Computed values

NH₂- and NH-covered beta-phase Si₃N₄(0001) (6.0 and 6.0 per nm², respectively), surface N atom (bonded to H and Si, and to Hf of the adsorbate; accepting an H bond from N, donating an H bond to N; 0.1 Å above the adsorbate-free surface's top heavy atom) beside the adsorbed product of the step N-H* + Hf(MeCp)2Me(OMe) → N-Hf(MeCp)2(OMe)* + CH4, coverage 0.67 per nm² / r2SCAN on r2SCAN+rVV10 geometries (remark: the product may have lower forms) / Bader atomic charge q(N) in the electronic ground state: -1.80 e / Bader charge on N in the core-hole state, including the charge of the hole: -1.49 e
HfO₂(-111) (monoclinic, clean surface), N atom (bonded to 2 C and Hf; one of 2 alike) of intact adsorbed Hf(NMe2)4, coverage 0.76 per nm² / r2SCAN on r2SCAN+rVV10 geometries / Bader atomic charge q(N) in the electronic ground state: -1.28 e / Bader charge on N in the core-hole state, including the charge of the hole: -1.20 e / core-hole-induced increase in the adsorbate's Bader electron count (overestimates CT): 0.17 / difference between the highest and lowest initial-state N 1s shifts of like atoms: 0.26 eV
w-aluminum nitride, Hᵢ center, charge -1, atom: N with 4 Al at 1.84 to 1.91 Å, 2.3 Å from the defect / DFT-r2SCAN / ground-state q_Bader(N): -2.38 e / N Bader charge variation ΔQ with respect to the perfect lattice: 0.02 e
(0001)-oriented α-Al₂O₃ with its surface hydroxylated to 15.3 bridging OH per nm², N atom (in C8H24N4Ta; bonded to 2 C and Ta; accepting an H bond from O; one of 4 alike) of the adsorbed product of the step O-H* + Ta(NMe2)5 → O-Ta(NMe2)4* + HNMe2, coverage 0.73 per nm² / r2SCAN on r2SCAN+rVV10 geometries (remark: the product may have lower forms) / Bader atomic charge q(N) in the electronic ground state: -1.28 e / Bader charge on N in the core-hole state, including the charge of the hole: -1.20 e / core-hole-induced increase in the adsorbate's Bader electron count (overestimates CT): 0.16 / difference between the highest and lowest initial-state N 1s shifts of like atoms: 0.42 eV
2×1-reconstructed Si(100) slab with both atoms of every dimer singly H-terminated, N atom (in C6H18N3Ti; bonded to 2 C and Ti; one of 3 alike) of the adsorbed product of the step Si-H* + Ti(NMe2)4 → Si-Ti(NMe2)3* + HNMe2, coverage 0.85 per nm² / r2SCAN on r2SCAN+rVV10 geometries (remark: the product may have lower forms) / Bader atomic charge q(N) in the electronic ground state: -1.26 e / Bader charge on N in the core-hole state, including the charge of the hole: -1.18 e / core-hole-induced increase in the adsorbate's Bader electron count (overestimates CT): 0.24